Calculated properties

| compound | space group | system | method | remark | result |
|---|---|---|---|---|---|
| trigonal In5Ga2AlN8 | P3m1, #156 | neutral nitrogen vacancy (site 7 of 8), 48 atoms/cell | BEEF-vdW | doubtful | total spin moment per cell 0.192 μ_B; highest spin moment of any atom 0.015 μ_B |
| scheelite-type ScVO4 | I41/a, #88 | niobium atom occupying a scandium lattice site, 1-in-8 replacement | r2SCAN+D3(BJ)-ATM | - | energy of substitution 2.71 eV |
| tetragonal ZrTa4C5(001) | I4/mmm, #139 | 11.2 Å slab | DFT-PBEsol | - | density of electronic states g(E) within roughly 0.2 eV on either side of the Fermi level 0.518 states/eV per atom |
| orthorhombic Cd3ZnSSe3 | Amm2, #38 | - | Stillinger-Weber (force field) | - | atomic volume 25.6 Å^3/atom |
| rhombohedral Ni3Se2(0001) | - | 9.5 Å slab | DFT-PBEsol | - | WF 5.21 eV |
| monoclinic MgCd2Se3 | C2/m, #12 | thallium atom occupying a cadmium lattice site (site 1 of 3), 1-in-12 replacement | DFT-r2SCAN | - | a-axis lattice constant 13.22 Å; b-axis lattice constant 3.985 Å; c 11.30 Å; mean distance between the dopant and its 6 nearest neighbours 2.912 Å; relative change in volume per atom 1.044 % |
| SrMg2SnSi | I4mm | Ga substituting for Sn, 1 in 5 | DFT-r2SCAN | - | density of electronic states g(E) within roughly 0.4 eV on either side of the Fermi level 0.294 states/eV per atom |
| orthorhombic Co5Pt6Cu(010) | Cmmm, #65 | 17.1 Å slab | DFT-r2SCAN | - | calculated energy band gap 0.00 eV |